Simulation summary

Task: estimate the HSE result for interstitial Sc in diamond cubic Si (Fd-3m) (net spin 1 μB at charge +2 and 2 μB at charge +1) (remark: the spin is unsure).
Answer: ΔQ (+2/+1) 0.86 amu^½ Å and largest shift in atomic position between the relaxed +2 and +1 charge states 0.06 Å